Simulation summary

a 4-atom nickel cluster adsorbed on the α-cristobalite SiO$_2$(101) surface bearing 2.4 trimethylsiloxy and 2.4 OH groups per nm² (minimum-energy configuration found, non-reacted with the surface) was studied in rev-vdW-DF2 (remark: the same calculation in r2SCAN+rVV10 missed its lab check; may include a change of the surface itself; an atom lies within the surface; rests on an intact structure that is metastable against reacting with the surface), where its E$_b$ = [n E$_{adatom}$/slab − E$_{cluster}$/slab − (n − 1) E$_{slab}$]/n equals 0.86 eV, its dissociation energy for loss of one atom as an isolated adatom equals 1.39 eV, its formation energy per metal atom (reference: bulk metal) equals 2.24 eV and its dissociation energy into adsorbed 2-atom and 2-atom clusters equals 2.79 eV.
gaseous ZnMe(OSiH3) (name: methyl(siloxo)zinc) was studied in G0W0@ωB97X-D3(BJ)//ωB97X-D3(BJ) (remark: not checked against measurements), where its E$_B$ of occupied level 8 (numbered from the HOMO, degenerate levels grouped) equals 18.3 eV, its E$_B$ of occupied level 9 (numbered from the HOMO, degenerate levels grouped) equals 22.4 eV and its E$_B$ of occupied level 10 (numbered from the HOMO, degenerate levels grouped) equals 29.2 eV.
the reaction SiH4* → SiH3* + H* on Ru(0001) precovered with 6.9 Cl per nm² (1.02 nm² cell) was studied in harmonic transition-state theory on r²SCAN+rVV10//rev-vdW-DF2 (remark: the same calculation in rev-vdW-DF2 missed its lab check on clean surfaces' barriers), where its log10(k$_{rev}$/s⁻¹) at 300 °C, per site at unit coverages equals 8.9.
A C atom (bonded to H, N and C) of intact adsorbed pyridine on bare (100) face of diamond, reconstructed 2×1 with symmetric dimers (surface coverage 0.99 nm⁻²) was studied in r²SCAN on r²SCAN+rVV10 geometries, where its ground-state Bader charge of C equals 0.78 e, its q$_{Bader}$(C) with the core hole (hole charge included) equals -0.52 e and its adsorbate's uptake of Bader electrons in response to core ionisation (overstates the charge transfer) equals 0.46.
An O atom (bonded to 3 In and 1 Zn; 3.19 Å from the defect) at an O vacancy (charge 0; the missing O was bonded to 2 In and 2 Ga; nearest metals Ga at 1.7 Å, In at 1.9 Å, Ga at 2.6 Å, In at 2.7 Å and Ga at 3.6 Å) in In-Ga-Zn oxide (amorphous, 2:3:1 metal atomic ratio) was studied in r²SCAN (remark: not checked against measurements; a learned potential made the glass; with the core hole its sign may differ), where its initial-state oxygen 1s core-electron binding energy minus its mean value in the film without defects equals -0.24 eV and its initial-state ΔBE(O 1s) vs. the same atom without the defect equals -0.06 eV.
A Si atom (in C2H6ClSi; bonded to 2 C and Cl, and to O of the surface) of reacted SiMe2Cl2 (split into C2H6ClSi (on Hf and O) and Cl (on Hf)) on bare ($\bar{1}$11) surface of monoclinic HfO$_2$ (surface coverage 0.76 nm⁻²) was studied in r²SCAN on r²SCAN+rVV10 geometries (remark: other products may be lower), where its ground-state Bader charge of Si equals 2.90 e, its q$_{Bader}$(Si) with the core hole (hole charge included) equals 2.26 e and its adsorbate's uptake of Bader electrons in response to core ionisation (overstates the charge transfer) equals 0.29.
H$_3$O⁺-assisted hydrolysis of Ge(OH)$_3$–OGe(OH)$_3$ (a cluster mimicking GeO$_2$) at the Ge–O bond in water (1 M etchant, 2 more waters treated explicitly, associative channel, distinct from the lowest-lying path found) was studied in LC-ωPBE-D3(BJ)/SMD//B3LYP-D4 (remark: this method missed its lab check; probably too high, as the hydronium must stay beside the bond), where its Gibbs free energy barrier at 25 °C (largest rise from the reactants or any preceding minimum) equals 59.4 kJ mol⁻¹.
Ca on Ga's site next to Ti on Ga's site in beta-Ga2O3 in C2/m (charge +1, spin 1/2, on the Ga site with 6 O at a mean 2.00 Å and the Ga site with 6 O at a mean 2.00 Å, about C1 symmetry, nucleus: Ga with 4 O at 1.80 to 1.91 Å, 1.91 Å from the atom with the most spin) was studied in PBEsol on HSE06 geometries (remark: the isotropic part lacks core polarization), where its ⁶⁹Ga isotropic hyperfine coupling equals -55.2 MHz and its Ga-69 dipolar hyperfine constant A$_{dip}$ (A∥ = A$_{iso}$ + 2A_dip) equals 1.60 MHz.
SiH$_2$(NH$_2$)-H(aq) (prior to attack on the bond marked by the dash) was studied in B3LYP-D4/C-PCM, where its Si-H bond distance (bond to the leaving group) equals 1.484 Å.
Within HSE06 on r²SCAN geometries, Cd_In at the P core of the 30° Shockley partial dislocation in InP in F$\bar{4}$3m (Burgers vector 1/6⟨112⟩, line along ⟨110⟩, glide plane (111), core structure: glide set, with its core atoms paired along the line, one defect per 16.7 Å of line) (remark: the same calculation in r2SCAN missed its lab check in Si; includes the potential of a charged line, which depends on the cell) is found to have an E$_b$ to the dislocation (E$_b$ > 0 attractive), E$_F$ − E$_{VBM}$ = 0.55 eV of 0.41 eV and an E$_b$ to the dislocation (E$_b$ > 0 attractive), E$_F$ − E$_{VBM}$ = 1.29 eV of 0.41 eV.
the reaction Mo(C6H6)2* → Mo(C6H6)* + C6H6* on Si-terminated tetragonal MoSi2(112) precovered with 4.8 H per nm² (1.65 nm² cell) was studied in RPBE//rev-vdW-DF2 (remark: the path may rise further; only an estimate, as no saddle converged), where its transition-state energy relative to the adsorbed reactant equals 2.26 eV and its energy of the activated complex relative to the reactant in the gas phase equals 2.17 eV.
SiH2Cl adsorbed on Ni-terminated δ-Ni2Si(100) (axes b < a < c) precovered with 22.9 Ni per nm² (1.05 nm² cell) was studied in rev-vdW-DF2, where its smallest bond length between Si of the adsorbate and Ni of the surface equals 2.25 Å, its smallest bond length between H of the adsorbate and Ni of the surface equals 1.59 Å, its smallest bond length between Cl of the adsorbate and Ni of the surface equals 2.30 Å, its maximum Si–H bond distance in the adsorbate equals 1.70 Å and its adsorbate Si–Cl bond length equals 2.33 Å.
Within r²SCAN+rVV10, the reaction Si-F + H2S → Si-SH + HF of one molecule with one Si-F bond in amorphous Si$_{36}$F$_8$O$_{68}$ representing fluorosilicate glass (SiOF) with 7 at.% F (at one 1.58 Å bond picked as typical, with the attacked Si bonded to F at 1.58, O at 1.60, O at 1.62 and O at 1.62 Å, and the leaving F to 1 Si, at the transition state) (remark: the glass is a bond-switching model) is found to have an atoms-in-molecules (AIM) charge on the Si undergoing attack of 3.17 e, a Bader charge on the leaving F atom of -0.78 e, a Bader charge of the molecule-derived S of -0.41 e and a QTAIM charge of the transferred H atom of 0.44 e.
A C atom (in CH3; bonded to 3 H, and to 3 W of the surface) of the adsorbed product of the step AlMe2(OiPr) → AlMe(OiPr)* + Me* on clean W(110) (surface coverage 0.88 nm⁻²) was studied in r²SCAN+rVV10 (remark: the product may have lower forms), where its C-H bond length (min) equals 1.11 Å, its longest C–H bond length equals 1.12 Å, its distance from C to the nearest surface W atom equals 2.27 Å, its longest C–W bond length to the surface equals 2.42 Å and its height relative to the topmost heavy atom of the surface before adsorption equals 1.7 Å.
Within r²SCAN, a magnesium-for-aluminum substitution complexed with interstitial hydrogen in rhombohedral AlLaO$_3$ (lowest-energy configuration for each charge state) (remark: rough, as the host's stress is far from linear; not checked against measurements) is found to have a V$_{rel}$ (q = 0) of 9.9 Å³, a dE_f/dε for biaxial strain in the (001) plane, tension positive, q = 0 of -231 meV/%, a dE_f/dε for uniaxial stress ∥ [100] (ε > 0 in tension, q = 0, min. over orientations) of -78 meV/% and a strain derivative of the defect formation energy for uniaxial stress along [100] (tensile strain positive), charge state 0, maximum over defect orientations of 0 meV/%.
A Hf atom (bonded to 4 N, and to 2 N of the surface) of intact adsorbed Hf(NEtMe)4 on clean AlN(10$\bar{1}$0) (surface coverage 0.59 nm⁻²) was studied in HSE06 ΔSCF on r²SCAN+rVV10 geometries (remark: not checked against measurements; partly dissociated, with a bond stretched by over 18%; at best metastable, as a reacted form is lower; less sure for a transition metal in a compound), where its Hf 4f7/2 binding energy minus that of Hf coordinated to 4 N in gas-phase TEMAHf equals 1.55 eV.